| crystal | case | functional | remark | transition level above valence band of amorphous InGaZn4O7 (+4/+3) [eV] | transition level above valence band of amorphous InGaZn4O7 (+3/+1) [eV] |
|---|---|---|---|---|---|
| N on O's site near the interface of amorphous HfO2 on amorphous InGaZn4O7 | 0.2 Å into the amorphous InGaZn4O7 from interface 2, at a site bonded to 2 Hf + 1 Zn | HISS | one site in one model; the glass itself may hold the carrier; includes a wider rearrangement of the stack; not converged with the cell's size; the same calculation in HSE06 missed its lab check | 2.58 | 2.99 |